calcium magnesium oxide (Ca2MgO3) [P-3m1] by DFT-PBEsol → lowest optical phonon at the zone centre (negative if imaginary) 163.8 cm⁻¹, mean electronic relative permittivity 3.748, long-wavelength refractive index (mean over directions) 1.936, birefringence (extraordinary less ordinary index) -0.003
Ba3Sn2GeF18 [R32] by PET-MAD-S 1.6 (machine-learned potential) → lowest optical phonon at the zone centre (negative if imaginary) -53.82 cm⁻¹
SbVO4 [Cmc21] by PET-OMAD-S (machine-learned potential) → lowest optical phonon at the zone centre (negative if imaginary) 68.55 cm⁻¹
Ca2NiO3F [P4/nmm] by DFT-HSE06 → lowest optical phonon at the zone centre (negative if imaginary) 61.82 cm⁻¹
silver gold bismuth oxide (AgAu3Bi4O8) [Imm2] by MACE-MPA-0 (machine-learned potential) → lowest optical phonon at the zone centre (negative if imaginary) 21.72 cm⁻¹
ordered Ba0.25Ca0.75S [Cmmm] by PET-OMat-S (machine-learned potential) → lowest optical phonon at the zone centre (negative if imaginary) 87.59 cm⁻¹
urea phase IV (CH4N2O), under an applied pressure of 0.5 GPa by PET-MAD-S 1.6+D3(BJ) (machine-learned potential) (remark: doubtful: it relaxed to a cell whose proportions differ from the given one's by over 8%) → lowest optical phonon at the zone centre (negative if imaginary) 71.34 cm⁻¹
Ti-Ag-Co compound Ti3Ag3Co2 [R-3m] by SevenNet-l3i5 (machine-learned potential) → lowest optical phonon at the zone centre (negative if imaginary) -136.4 cm⁻¹